Within WC, a (11-20)-oriented surface of trigonal Ga₂CO [P3m1] (slab thickness = 6.6 Å) (remark: doubtful: so small a gap may close between the k-points) is found to have a calculated band gap of 0.0 eV. Within PBEsol, K8TiPbO8 [P1] is found to have a density of 3.260 g/cm³, a mean distance to the nearest neighbour of 2.258 Å, a lattice constant a of 6.456 Å, a lattice constant b of 6.475 Å, a lattice constant c of 9.685 Å and a mean distance from Pb to its 4 nearest neighbours of 2.084 Å. Within PBEsol, a (100)-oriented surface of orthorhombic Al₂GaIn₂Sb₅ [Imm2] (slab thickness = 9.1 Å) (remark: doubtful: it includes the strain energy of another functional's geometry) is found to have a surface energy of 0.5 J/m2. Within revPBE, an aluminum-for-beryllium substitution (4-fold site) in orthorhombic Be₂CaGe₂ [Cmme] (site fraction 1/12) (remark: doubtful: it includes the strain energy of another functional's geometry) is found to have a substitution energy of 0.0 eV. Within PBEsol, a neutral tantalum vacancy in trigonal TaTi₂N₃ [P-3m1] (48-atom cell, chemical potentials of the pure elements) is found to have a formation energy of 0.6 eV. Within HSE06@PBE, a sheet of monoclinic Mo₂S₃Te [Cm] (2L) is found to have an electron affinity of 3.7 eV. Within PBEsol, a (010)-oriented surface of orthorhombic Sc₂YN₃ [Immm] (slab thickness = 4.6 Å) is found to have an electron affinity of 2.7 eV. orthorhombic In₃PAs₂ [C222₁] was studied in PBEsol (remark: without LO-TO splitting), where its highest zone-center phonon frequency equals 312 cm-1. monoclinic PdPtSi₂ [P2₁/m] was studied in PET-MAD-S 1.6 (machine-learned potential), where its formation energy equals -0.6 eV/atom. orthorhombic GaSc₂N₃ [Cmc2₁] was studied in PBEsol, where its mean distance from Sc to its 4 nearest neighbours equals 2.139 Å. Within PBEsol, NbCoPb [F-43m] is found to have a mean electron effective mass of 1.33 m_e. Within PBE, trigonal MoCrCN [P3m1] (remark: doubtful) is found to have a density of states within about 0.2 eV of the Fermi level of 0.506 states/eV per atom, a mean Fermi velocity of 4.002 10⁵ m/s, a shear modulus (Hill average) of 226.6 GPa, a Young's modulus (Hill average) of 555.8 GPa, an elastic constant C11 of 569.9 GPa and an elastic constant C12 of 195.0 GPa. Within PBEsol, a (0001)-oriented surface of trigonal Ga₃Pt₂ [P-3m1] (slab thickness = 10.5 Å) is found to have a surface energy of 1.2 J/m2. A neutral As interstitial in Al2AsSb [P3m1] (48-atom cell) was studied in PBEsol+D3(BJ) (remark: doubtful), where its net spin moment of the cell equals 0.111 μB and its largest spin moment on one atom equals 0.011 μB. A gallium-for-lead substitution in trigonal PbSi₅ [P3m1] (site fraction 1/4) was studied in LDA, where its density of states within about 0.4 eV of the Fermi level equals 0.113 states/eV per atom. A sulfur-for-nitrogen substitution in tetragonal NiLaBN [P4/nmm] (doped with 12.5% sulfur) was studied in PBEsol, where its lattice constant a equals 3.756 Å, its lattice constant c equals 7.377 Å, its mean distance from the doped site to its nearest neighbour equals 1.901 Å and its change in volume per atom equals 2.902 %. A neutral native titanium interstitial in τ-boride Co₂₀Ti₃B₆ (supercell of 29 atoms) was studied in PBE, where its largest shift of a host atom equals 0.122 Å. Within PBE+D4, a (001)-oriented surface of cubic KF [Fm-3m] (slab thickness = 8.1 Å) is found to have an electron affinity of 0.7 eV. Within PBEsol, a (10-10)-oriented surface of NiAs-type MoN (slab thickness = 10.0 Å) is found to have a mean distance to the nearest neighbour of 2.112 Å, a distance between the film's outermost nuclei of 8.797 Å and a shortest distance between two atoms of 2.089 Å. A (0001)-oriented surface of karelianite (V₂O₃) (slab thickness = 4.7 Å) was studied in RPBE (remark: doubtful: it includes the strain energy of another functional's geometry), where its surface energy equals 1.3 J/m2. Within LDA, monoclinic Ga₃InN₄ [Cm] (remark: doubtful: it includes the strain energy of another functional's geometry) is found to have a formation energy of -0.5 eV/atom. Within PBE+D3(BJ), a sheet of trigonal AlGaTe₂ [P3m1] (thickness 1 layer) is found to have a formation energy of -0.2 eV/atom. Within WC, Ag [Fm-3m] is found to have a density of states within about 0.4 eV of the Fermi level of 0.292 states/eV per atom. A (110) film of InAs (~9 Å thick, outermost As replaced by Sb) was studied in MS2, where its ionization energy equals 4.6 eV.